Computed values

zirconium diselenide, 2D sheet, lattice fixed to that of SnSe$_2$ / AM05 / E$_{vac}$ − E$_{VBM}$ 5.7 eV
GeSSe, 2D sheet, +1.2% in-plane uniaxial strain perpendicular to the shortest lattice vector / HSE06 hybrid DFT (remark: doubtful) / E$_{vac}$ − E$_{VBM}$ 6.2 eV
VS2, sheet, on the lattice of TaS2 / DFT (PBE) / E$_{vac}$ − E$_{VBM}$ 5.9 eV
Bi$_2$SeTe$_2$, 2D sheet / PBE0@PBE / E$_{vac}$ − E$_{VBM}$ 6.0 eV
tin monoxide, 2D sheet / DFT-LDA / E$_{vac}$ − E$_{VBM}$ 5.7 eV
Ge2SeTe, sheet, +2% biaxial strain in its plane / DFT-LDA / E$_{vac}$ − E$_{VBM}$ 4.8 eV
GaTe, sheet, on the lattice of GaSe / DFT (PBEsol) / E$_{vac}$ − E$_{VBM}$ 4.3 eV
ordered Bi$_2$Te$_{1.5}$Se$_{1.5}$, 2D sheet, in-plane ε$_{xx}$ = ε$_{yy}$ = +1.5% / DFT (PBE) / E$_{vac}$ − E$_{VBM}$ 5.7 eV
Sn$_3$ZnO$_4$, 2D sheet / revPBE+D3(BJ) (remark: doubtful) / E$_{vac}$ − E$_{VBM}$ 5.2 eV
germanium selenide, 2D sheet, uniaxial strain ε$_{xx}$ = +1.5%, x ∥ shortest lattice vector / HSE06@PBE / E$_{vac}$ − E$_{VBM}$ 4.5 eV
lead(II) oxide, 2D sheet / DFT (PBEsol) / E$_{vac}$ − E$_{VBM}$ 4.7 eV
W$_2$Mo$_2$S$_5$Se$_3$, 2D sheet / revPBE (remark: doubtful) / E$_{vac}$ − E$_{VBM}$ 5.3 eV
yttrium chloride, 2D sheet / r2SCAN meta-GGA / E$_{vac}$ − E$_{VBM}$ 8.8 eV
Sn$_3$MgO$_4$, 2D sheet / PBE+D3(BJ) (remark: doubtful) / E$_{vac}$ − E$_{VBM}$ 4.7 eV
HgGeTe$_2$, 2D sheet / RPBE (remark: doubtful) / E$_{vac}$ − E$_{VBM}$ 5.2 eV
AlGa$_5$Se$_6$, 2D sheet / r2SCAN meta-GGA (remark: doubtful) / E$_{vac}$ − E$_{VBM}$ 6.0 eV
HgSnCl$_4$, 2D sheet / HSE03 / E$_{vac}$ − E$_{VBM}$ 7.4 eV
Hf$_2$TiSe$_6$, 2D sheet, +2% in-plane uniaxial strain perpendicular to the shortest lattice vector / DFT (PBE) / E$_{vac}$ − E$_{VBM}$ 5.2 eV
bismuth telluride, 2D sheet / PBE+D3(BJ) / E$_{vac}$ − E$_{VBM}$ 4.6 eV
tungsten ditelluride, 2D sheet, in-plane ε$_{xx}$ = ε$_{yy}$ = +0.8% / LAK / E$_{vac}$ − E$_{VBM}$ 4.7 eV
LiAlCl4, sheet, on the lattice of LiGaCl4 / r2SCAN meta-GGA / E$_{vac}$ − E$_{VBM}$ 8.1 eV
PtS2, sheet / r2SCAN meta-GGA / E$_{vac}$ − E$_{VBM}$ 6.7 eV
Sb$_4$S$_3$SeTe$_2$, 2D sheet, +1.2% in-plane uniaxial strain perpendicular to the shortest lattice vector / DFT (PBEsol) (remark: doubtful) / E$_{vac}$ − E$_{VBM}$ 5.2 eV
WSe2, sheet, on the lattice of WS2 / r2SCAN meta-GGA / E$_{vac}$ − E$_{VBM}$ 5.2 eV